Calculated properties

Calculations on a single C adatom on bare CoSi2(111), ending in a Si-Co-Si trilayer with rev-vdW-DF2 (remark: the same calculation in r2SCAN+rVV10 missed its lab check on barriers) yield an activation energy for adatom hopping along the easiest direction of 0.665 eV. Calculations on WS2 (tungsten(IV) sulfide) (P63/mmc) (2H polytype, pure shear stress on the (10-10) plane in the [-12-10] direction) with HSE06 on r2SCAN+rVV10 geometries (remark: the same calculation in r2SCAN+rVV10 missed its lab check; in r2SCAN+rVV10 an instability sets in before the peak) yield an ideal shear strength (estimated at r2SCAN+rVV10's peak strain) of 14.0 GPa. With PBEsol ΔSCF on r2SCAN+rVV10 geometries, we obtain for a surface Hf atom (bonded to 6 O, and to O of the adsorbate; 1.6 Å below the adsorbate-free surface's top heavy atom) beside the adsorbed product of the step O-AlMeCl* + H2O → O-AlCl(OH)* + CH4 (earlier: AlMe2Cl monomer binds at O-H and loses Me as CH4) on surface-hydroxylated m-HfO2(-111) (2.3 OH_t and 2.3 OH_br per nm²) (adsorbed at an areal density of 0.76/nm²) (remark: its lab check passed, but had no case like this; its calibration, in a metal, may not carry over; the product may have lower forms; less sure for a transition metal in a compound) a Hf 4f7/2 core-level binding energy (CLBE, from the surface's pre-adsorption vacuum level, aligned to one measured peak) of 21.18 eV. With HSE06 on r2SCAN geometries, we obtain for SiGe (F-43m) at a substitutional V doping level of 7.3×10²⁰ cm⁻³ (Ge-site dopant fraction x = 3.12%) (atomically ordered alloy, neutral dopants on a regular lattice, r2SCAN cell of the dopant-free crystal, SOC off) (remark: not checked against measurements) a mean energy of the second-lowest majority-spin V d level in the conduction band relative to the VBM of 1.87 eV, a second-lowest majority-spin V d resonant band minimum in the conduction band relative to the VBM of 1.87 eV, an E_top(second-lowest V d level, majority spin, in CB) − E_VBM of 1.87 eV, an occupation of the second-lowest majority-spin V d level in the CB of 0.0 % and an on-site V contribution to the second-lowest majority-channel V d state in the conduction band of 43 %. Calculations on the HCOOH* → CHOH* + O* step on the (0001) facet of Ru precovered with 2.9 TMM per nm² (1.02 nm² cell, tmm: trimethylenemethane) with harmonic transition-state theory on optB88-vdW//rev-vdW-DF2 (remark: the same calculation in rev-vdW-DF2 missed its lab check on clean surfaces' barriers; the barrier may be too high, as the path starts above the reactants' lowest state) yield a log10 of the forward rate constant in s⁻¹ at 200 °C of 2.0, a log10 of the forward rate constant in s⁻¹ at 300 °C of 3.9, a log10 of the forward rate constant in s⁻¹ at 400 °C of 5.3 and a log10 of the reactive sticking coefficient at 300 °C, neglecting site blocking by the layer of -9.8. With r2SCAN ΔSCF on r2SCAN+rVV10 geometries, we obtain for an F atom (bonded to W; one of 4 alike) of intact adsorbed WF6 on pristine surface of amorphous Al2O3 (adsorbed at an areal density of 0.90/nm²) (remark: not checked against measurements; one small patch, and a learned potential made the glass; partly dissociated, with a bond stretched by over 18%; at best metastable, as a reacted form is lower) an initial-state contribution to the fluorine 1s chemical shift from fluorine bonded to tungsten in WF6 vapour of -0.70 eV. With vdW-DF2, we obtain for ZrCp(NMe2)3 adsorbed on bare TiN(111), ending in Ti (associative (non-dissociative) adsorption at 0.68 nm⁻²) (remark: at best metastable, as a reacted form is lower in r2SCAN+rVV10) a minimum N-Ti distance between adsorbate N and surface Ti of 2.27 Å. With rev-vdW-DF2, we obtain for two GaSe-type Ga2SeTe layers, Se-Ga-Ga-Te (from the bottom) on Te-Ga-Ga-Se (from the bottom), AbbA CbbC stacked (atomic planes listed from the bottom, A/B/C for anions and a/b/c for cations) (remark: not checked against measurements) a VBM relative to the vacuum level above of -5.121 eV and an E_CBM − E_vac (top side) of -4.255 eV. Calculations on an interstitial Pd atom (Pd_i) in ordered AlSb0.125As0.875 (F-43m) (atomically ordered alloy) with HSE06 (remark: a lower state may be missing; less sure for a partly filled d or f shell; this method missed its lab check) yield a (+/0) donor level above the valence band of 0.14 eV and a (+/0) donor level below the conduction band of 1.52 eV. Calculations on the β-Si3N4(0001) surface with OH and NH densities of 6.0 and 6.0 per nm², after 2.7 HF per nm² were adsorbed (surface unit cell of 1.50 nm²) with HSE06//r2SCAN+rVV10 (remark: a rebuilt layer, which a real surface needn't reach; the starting surface has a lower form) yield a highest occupied state of the slab's upper half relative to the vacuum level of -6.08 eV and a LUMO level of the upper half of the slab relative to vacuum of -0.83 eV. With HSE06 on r2SCAN geometries, we obtain for a Zn atom (bonded to 4 O; to 3 O without the defect; 3.94 Å from the defect) at two interstitial H from a split H2 (charge 0; as one H on metal and a hydroxyl; the metals nearest to either H are Zn at 1.7 Å, Zn at 1.7 Å, Zn at 2.3 Å, Zn at 2.4 Å and Zn at 2.6 Å) in non-crystalline In-Zn oxide of metal composition In:Zn = 1:5 (remark: such values missed their lab check; a learned potential made the glass) a ⁶⁷Zn quadrupolar coupling constant C_Q of 32.1 MHz. With RPBE on rescaled PBEsol geometries, we obtain for the solute Al on the (111) surface of Rh (Fm-3m) (unreconstructed, with the B step (close-packed, with a triangular microfacet), on the vicinal (332) surface with terraces 12.3 Å wide, one Al per 8.0 Å of step, relative to Al in place of a top-layer Rh atom in the terrace's middle) (remark: not checked against measurements) a site energy for substitution of a step-edge Rh atom of -0.10 eV, a site energy E_site of an impurity substituting for an outermost-layer Rh atom at the bottom of the step of 0.08 eV, an energy of the adatom site at the step, with the extra Rh atom at its bulk chemical potential of 0.39 eV and a terrace adatom site energy E_site (bulk reference for the extra host Rh atom) of 1.19 eV. Calculations on a W dopant on a Mg site (W_Mg) in magnesium aluminium oxide spinel with HSE06 yield a W–O nearest-neighbour bond length for charge +4 of 1.77 Å, a displacement of W from the lattice site in charge state +4 of 0.00 Å, a W–O nearest-neighbour bond length for charge +3 of 1.83 Å, a displacement of W from the lattice site in charge state +3 of 0.01 Å, a W–O nearest-neighbour bond length for charge +2 of 1.90 Å and a displacement of W from the lattice site in charge state +2 of 0.01 Å. With r2SCAN, we obtain for an H atom (neighbours Zn at 1.67 Å (which has 3 O), Zn at 1.74 Å (4 O); nearest O at 2.51 and 2.56 Å) at an O vacancy with one H 2.2 Å away (charge -1; as H on metal; the missing O was bonded to 1 In and 3 Zn; the metals nearest to the vacant site are Zn at 1.6 Å, In at 1.9 Å, Zn at 2.1 Å, Zn at 2.2 Å and Zn at 3.2 Å) in non-crystalline In-Zn oxide of metal composition In:Zn = 1:3 (remark: such values missed their lab check, which had only other elements; a learned potential made the glass; the structure isn't a minimum in HSE06; it may ionize in a larger cell; metals trap two of the electrons, and in HSE06 such forms are almost never as stable as charge +1) a C_Q(²H) of 0.048 MHz and a quadrupolar asymmetry of 0.53. With G0W0@ωB97X-D3(BJ)//ωB97X-D3(BJ), we obtain for gaseous HfCp2(OMe) (name: bis(cyclopentadienyl)(methoxo)hafnium) (remark: not checked against measurements) an E_B of occupied level 7 (numbered from the HOMO, degenerate levels grouped) of 10.3 eV, an E_B of occupied level 8 (numbered from the HOMO, degenerate levels grouped) of 12.8 eV, an E_B of occupied level 9 (numbered from the HOMO, degenerate levels grouped) of 13.0 eV, an E_B of occupied level 10 (numbered from the HOMO, degenerate levels grouped) of 13.6 eV, an E_B of occupied level 11 (numbered from the HOMO, degenerate levels grouped) of 14.8 eV and an E_B of occupied level 12 (numbered from the HOMO, degenerate levels grouped) of 14.9 eV. With r2SCAN, we obtain for the recoil ejection of MoCl2 from the surface of one-layer MoS2 with 2.9 S atoms per nm² replaced by Cl (whole-group outward normal kick of MoCl2 (shared ligands counted), surface bonds 4 Mo-S + 4 Cl-Mo, Mo depth 1.90 Å below the highest atom, 1.40 nm² cell at 0 K) a mean Bader charge on the bonded S neighbors before the kick of -0.57 e.